Computed values

SevenNet-0 (machine-learned potential) gives CsLi3S2 (space group P-4m2) a wavenumber of the lowest-lying optical phonon at the Brillouin zone centre (negative if imaginary) of -202.6 cm-1.
MACE-MPA-0 (machine-learned potential) predicts that MnCu₂B₄ (space group Immm, #71) (remark: doubtful: it relaxed to a cell whose proportions differ from the given one's by over 8%) has a wavenumber of the lowest-lying optical phonon at the Brillouin zone centre (negative if imaginary) of 100.6 cm-1.
PET-MAD-S 1.6 (machine-learned potential) gives ordered Mg₀.₅Hg₀.₅S₀.₂₅Se₀.₇₅ (space group R3m, #160) a wavenumber of the lowest-lying optical phonon at the Brillouin zone centre (negative if imaginary) of 21.40 cm-1.
r2SCAN meta-GGA gives UAsTe (space group P4/nmm, #129) (+4.5% biaxial strain in the (001) plane, other dimensions held) (remark: doubtful) a wavenumber of the lowest-lying optical phonon at the Brillouin zone centre (negative if imaginary) of 42.50 cm-1.
PET-MAD-S 1.6 (machine-learned potential) predicts that KHgBr3 (space group Pm-3m) has a wavenumber of the lowest-lying optical phonon at the Brillouin zone centre (negative if imaginary) of 12.43 cm-1.
DFT (PBEsol) predicts that MgNi₅ (space group Cmmm, #65) has a wavenumber of the lowest-lying optical phonon at the Brillouin zone centre (negative if imaginary) of 165.6 cm-1.
vdW-DF2 gives HfSeH2 (space group R3m) a wavenumber of the lowest-lying optical phonon at the Brillouin zone centre (negative if imaginary) of 146.0 cm-1.
rVV10 gives Zr₃Se₂ (space group I4/mmm, #139) a wavenumber of the lowest-lying optical phonon at the Brillouin zone centre (negative if imaginary) of 77.55 cm-1.
DFT (PBEsol) predicts that IrCuO₄ (space group Cmmm, #65) (remark: doubtful) has a wavenumber of the lowest-lying optical phonon at the Brillouin zone centre (negative if imaginary) of 63.64 cm-1.
MEAM (force field) predicts that CrFe₃ (space group R3̄m, #166) has a wavenumber of the lowest-lying optical phonon at the Brillouin zone centre (negative if imaginary) of 119.3 cm-1.
PET-OMAD-S (machine-learned potential) predicts that V3Te (space group I-42m) has a wavenumber of the lowest-lying optical phonon at the Brillouin zone centre (negative if imaginary) of 28.90 cm-1.
DFT (PBEsol) predicts that PbFCl-type CaFCl (+2.4% biaxial strain in the (001) plane, other dimensions held) has a wavenumber of the lowest-lying optical phonon at the Brillouin zone centre (negative if imaginary) of 113.9 cm-1.
PET-OMat-S+D3(BJ) (machine-learned potential) predicts that C₄H₁₂F₄O₂Se₂Sn₂ (space group P1̄, #2) has a wavenumber of the lowest-lying optical phonon at the Brillouin zone centre (negative if imaginary) of 51.07 cm-1.
EAM (force field) gives Co5Pd2 (space group C2/m) a wavenumber of the lowest-lying optical phonon at the Brillouin zone centre (negative if imaginary) of 103.2 cm-1.
r2SCAN meta-GGA gives Cd5ZnS5Te (space group P3m1) a wavenumber of the lowest-lying optical phonon at the Brillouin zone centre (negative if imaginary) of 20.50 cm-1.
PET-MAD-S 1.6 (machine-learned potential) gives Na₂AgAsS₄ (space group I4̄, #82) a wavenumber of the lowest-lying optical phonon at the Brillouin zone centre (negative if imaginary) of 36.40 cm-1.
DFT (PBEsol) predicts that W₄C₃ (space group R3̄m, #166) has a wavenumber of the lowest-lying optical phonon at the Brillouin zone centre (negative if imaginary) of 74.73 cm-1.
PET-OMat-S (machine-learned potential) gives Sr₂InBi₅ (space group I4/mmm, #139) a wavenumber of the lowest-lying optical phonon at the Brillouin zone centre (negative if imaginary) of 24.26 cm-1.
MACE-MPA-0 (machine-learned potential) predicts that CrHf₂NbN₄ (space group C2/m, #12) has a wavenumber of the lowest-lying optical phonon at the Brillouin zone centre (negative if imaginary) of 79.28 cm-1.
PET-OMat-S (machine-learned potential) predicts that Ta₂Mn₃Al (space group Cmmm, #65) has a wavenumber of the lowest-lying optical phonon at the Brillouin zone centre (negative if imaginary) of 104.4 cm-1.
PET-OMat-S (machine-learned potential) predicts that ordered Cd₀.₄Hg₀.₆S₀.₄Te₀.₆ (space group Imm2, #44) has a wavenumber of the lowest-lying optical phonon at the Brillouin zone centre (negative if imaginary) of -61.98 cm-1.
r2SCAN meta-GGA predicts that Cr4Al23 (space group P63/mmc) has a wavenumber of the lowest-lying optical phonon at the Brillouin zone centre (negative if imaginary) of 72.57 cm-1.
DFT (PBEsol) gives Sr₂Ca₂Sb₂S (space group I4/mmm, #139) a wavenumber of the lowest-lying optical phonon at the Brillouin zone centre (negative if imaginary) of 47.17 cm-1.
SevenNet-0 (machine-learned potential) gives NpP (space group P6̄m2, #187) a wavenumber of the lowest-lying optical phonon at the Brillouin zone centre (negative if imaginary) of 202.3 cm-1.
HSE06 hybrid DFT gives V₄C₂InSn (space group P6̄m2, #187) a wavenumber of the lowest-lying optical phonon at the Brillouin zone centre (negative if imaginary) of 74.50 cm-1.
SevenNet-l3i5 (machine-learned potential) gives MoNi₂Si₂ (space group I4/mmm, #139) a wavenumber of the lowest-lying optical phonon at the Brillouin zone centre (negative if imaginary) of -54.93 cm-1.
PET-MAD-S 1.6 (machine-learned potential) predicts that Fr₂AgCl₆ (space group Fm3̄m, #225) has a wavenumber of the lowest-lying optical phonon at the Brillouin zone centre (negative if imaginary) of 54.79 cm-1.
DFT (PBEsol) gives Ta₂NbAl₅ (space group I4/mmm, #139) a wavenumber of the lowest-lying optical phonon at the Brillouin zone centre (negative if imaginary) of 115.7 cm-1.
MACE-MPA-0 (machine-learned potential) gives NaGaGeSe₄ (space group I4̄, #82) a wavenumber of the lowest-lying optical phonon at the Brillouin zone centre (negative if imaginary) of 59.76 cm-1.
SevenNet-0 (machine-learned potential) predicts that La3Au2Si4 (space group C2/m) has a wavenumber of the lowest-lying optical phonon at the Brillouin zone centre (negative if imaginary) of 54.47 cm-1.
SevenNet-l3i5+D3(BJ) (machine-learned potential) predicts that C₂₀H₁₀Br₈O₄ (space group P1̄, #2) (remark: doubtful: it relaxed to a cell whose proportions differ from the given one's by over 8%) has a wavenumber of the lowest-lying optical phonon at the Brillouin zone centre (negative if imaginary) of 14.03 cm-1.
DFT-LDA gives TiSi (space group Cmmm) a wavenumber of the lowest-lying optical phonon at the Brillouin zone centre (negative if imaginary) of 152.1 cm-1.